{"formula": "scandium and molybdenum co-doped HfO2, antipolar orthorhombic phase (Pbca), at 6.25% and 3.12% of cation sites, respectively", "case": "stress-free, one quasi-random Hf29Sc2MoO64 cell", "xc": "r2SCAN+rVV10", "remark": "not checked against measurements", "shortest edge of the pseudocubic cell [Å]": 4.982, "middle edge of the pseudocubic cell [Å]": 5.042, "longest edge of the pseudocubic cell [Å]": 5.212}
{"formula": "amorphous InZnO_x (In/Zn = 1/2)", "case": "Zn atom (bonded to 4 O; 3.81 Å from the defect) at an O vacancy (charge 0; the missing O was bonded to 4 Zn; nearest metals Zn at 1.4 Å, Zn at 1.6 Å, Zn at 1.7 Å, Zn at 2.3 Å and Zn at 3.1 Å)", "xc": "DFT (r2SCAN)", "remark": "not checked against measurements; a learned potential made the glass; with the core hole its sign may differ", "initial-state Zn 1s binding-energy shift (relative to its element's mean in the defect-free film) [eV]": 0.03, "initial-state Zn 1s binding-energy shift (relative to the same atom without the defect) [eV]": 0.00}
{"formula": "gas-phase dissociative ionization e⁻ + SiH3(SMe) → SiH3 + SMe⁺ (rearranged) + 2 e⁻", "xc": "B2GP-PLYP-D3(BJ)//ωB97X-D3(BJ)", "remark": "not checked against measurements", "thermochemical threshold energy at 0 K [eV]": 11.43}
{"formula": "aqueous cleavage of the Si-C bond of Si(OH)-CH2 at a corner of the cage Si4(CH2)6, whose other corners bear H (a cluster model of SiC) by water", "case": "3 further explicit waters, in pure water, dissociative path", "xc": "ωB97M-V/C-PCM//B3LYP-D4", "remark": "this method missed its lab check", "Gibbs energy of the reactant complex relative to the separated reactants (25 °C) [kJ/mol]": 17.8, "Gibbs energy of the first transition state relative to the separated reactants (Si-C breaks and 3 H transfers, 25 °C) [kJ/mol]": 216.6, "Gibbs energy of the intermediate relative to the separated reactants (with the bond broken and nothing in its place, 25 °C) [kJ/mol]": 120.4, "Gibbs energy of the product complex relative to the separated reactants (25 °C) [kJ/mol]": -55.7}
{"formula": "reaction Al(Me-amd)I2* → Al(Me-amd)I* + I* on Al/Cu-terminated θ-CuAl2(101)", "case": "Me-amd: N,N'-dimethylacetamidinate", "xc": "rev-vdW-DF2", "remark": "this method missed its lab check; the saddle has no imaginary mode on a rigid slab", "activation barrier from the adsorbed reactant [eV]": 0.08, "energy of the transition state relative to the gas-phase reactant [eV]": -1.66}
{"formula": "interstitial F at the Σ9 (221)[1-10] symmetric tilt grain boundary in fluorite CoSi2", "case": "one solute atom per 1.27 nm²", "xc": "DFT (r2SCAN)", "remark": "not checked against measurements; the two sides sheared, so it depends on the coverage; the fracture surfaces are metastable", "Rice-Wang change in the work of separation per solute atom (negative if embrittling) (solute at its most stable site on either fracture surface) [eV]": -3.29, "change in the work of separation per area (solute at its most stable site on either fracture surface) [J/m²]": -0.41, "free-surface segregation energy from its most stable form, which pushes one Co off its site into an interstice, in bulk CoSi2 (negative if bound) (solute at its most stable site on either fracture surface) [eV]": -3.67}
{"formula": "Zn_5 supported on the 0.25 ML (2×2) phase of hcp-bound O on Ru(0001)", "case": "lowest form found, unreacted with the surface", "xc": "RPBE", "remark": "the same calculation in r2SCAN+rVV10 missed its lab check; a larger cell may hold a lower, longer shape; rests on an intact structure that is metastable against reacting with the surface; a cluster changed between flat and heaped in this method", "binding energy per atom against isolated adatoms (positive if bound) [eV]": 0.12, "energy to detach one atom as an isolated adatom [eV]": 0.17, "energy per atom relative to the bulk metal [eV]": -0.04, "binding energy per atom against free atoms (positive if bound) [eV]": 0.78, "energy to split into adsorbed clusters of 3 and 2 atoms [eV]": 0.23}
{"formula": "Au diffusion in bulk fcc Ir", "xc": "DFT-PBEsol", "remark": "the same calculation in r2SCAN missed its lab check", "energy of the substitutional Au above the most stable state of Au there [eV]": 0.00, "energy of the pair of substitutional Au and a vacancy on Ir sites above the most stable state of Au there [eV]": 1.57}
{"formula": "InMe3 adsorbed on hydroxylated monoclinic ZrO2(-111), with 2.3 terminal OH, 2.3 bridging OH and 2.3 H2O per nm²", "case": "coverage 0.75 per nm², intact", "xc": "r2SCAN+rVV10", "remark": "a bond of the surface opens", "deformation energy of the surface [eV]": 0.46, "deformation energy of the adsorbate [eV]": 0.21, "interaction energy of the deformed adsorbate and surface [eV]": -1.80, "nonlocal dispersion term of the adsorption energy [eV]": -0.50}
{"formula": "initially bare bixbyite Y2O3(111), after replacing 1.5 O per nm² by S", "case": "1.94 nm² cell", "xc": "r2SCAN+rVV10", "remark": "from a provisional projection", "mean S-Y ICOHP (added S bonded to 3 Y) [eV]": -3.61, "mean S-Y bond order ICOBI (added S bonded to 3 Y)": 0.65}
{"formula": "reaction Ti(CH3)Cl3(g) + 2 SiH3N(CH3)2(g) → TiSi2(s) + 2 CH3NCH2(g) + 2 H2(g) + CH4(g) + 3 HCl(g)", "xc": "rev-vdW-DF2", "remark": "this method missed its lab check, putting depositions too far uphill", "electronic reaction energy [eV]": 3.82, "reaction free energy with each gas at 1 bar (200 °C) [eV]": 0.65, "reaction free energy with each gas at 1 bar (300 °C) [eV]": 0.06, "reaction free energy with each gas at 1 bar (400 °C) [eV]": -0.53}
{"formula": "SiBr2Cl* → SiBrCl* + Br* on the Sc/Si-terminated ScSi(010) surface (lattice constants c < a < b)", "xc": "harmonic transition-state theory on optB88-vdW//rev-vdW-DF2", "remark": "the same calculation in rev-vdW-DF2 missed its lab check on barriers; the saddle has no imaginary mode on a rigid slab; the barrier may be too low, as DFT didn't follow the whole path", "log10 of the forward rate constant in s⁻¹ (200 °C)": 12.3, "log10 of the forward rate constant in s⁻¹ (300 °C)": 12.3, "log10 of the forward rate constant in s⁻¹ (400 °C)": 12.3, "log10 of the backward rate constant in s⁻¹ (300 °C, per site at unit coverages)": 0.7}